We ran HSE06 on the (Vac_Ga + N_P) complex in 3C-GaP (most stable geometry for each charge state) (remark: not checked against measurements) and found that its lowest principal value of the elastic dipole (positive if it expands the crystal) (charge -2, Fermi level at the valence band top) is -18.9 eV, its middle principal value of the elastic dipole (positive if it expands the crystal) (charge -2, Fermi level at the valence band top) is -13.7 eV and its highest principal value of the elastic dipole (positive if it expands the crystal) (charge -2, Fermi level at the valence band top) is -5.7 eV. We ran HSEsol on Be on Si's site next to interstitial O in 4H-SiC in P63mc (in its lowest form at each charge) (remark: not checked against measurements) and found that its lowest principal value of the elastic dipole (positive if it expands the crystal) (charge 0) is -8.5 eV, its middle principal value of the elastic dipole (positive if it expands the crystal) (charge 0) is 8.5 eV and its highest principal value of the elastic dipole (positive if it expands the crystal) (charge 0) is 19.6 eV. We ran r2SCAN on the (Vac_N + In_Ga) complex in wurtzite GaN (most stable geometry for each charge state) (remark: not checked against measurements) and found that its lowest principal value of the elastic dipole (positive if it expands the crystal) (charge +2, Fermi level at the valence band top) is 9.1 eV, its middle principal value of the elastic dipole (positive if it expands the crystal) (charge +2, Fermi level at the valence band top) is 13.5 eV and its highest principal value of the elastic dipole (positive if it expands the crystal) (charge +2, Fermi level at the valence band top) is 16.6 eV. We ran HSE06 on Ir on In's site in zinc-blende InP in F-43m (in its lowest form at each charge) and found that its lowest principal value of the elastic dipole (positive if it expands the crystal) (charge +1, Fermi level at the valence band top) is -8.5 eV, its middle principal value of the elastic dipole (positive if it expands the crystal) (charge +1, Fermi level at the valence band top) is -8.2 eV and its highest principal value of the elastic dipole (positive if it expands the crystal) (charge +1, Fermi level at the valence band top) is -2.9 eV.